First-principles data

| formula | space group | method | remark | result |
|---|---|---|---|---|
| Y2Pd | I4/mmm, #139 | r2SCAN | the magnetic order is undecided | largest atomic moment 0.23 μB; magnetisation 0.17 T; size of the spin polarisation at Fermi level 9 %; lead of parallel spins over the best other order 3 meV per magnetic atom |
| LiNiVO4 | Pnma | r2SCAN+U | - | largest atomic moment 1.69 μB; magnetisation 0.00 T; lead of parallel spins over the best other order -16 meV per magnetic atom |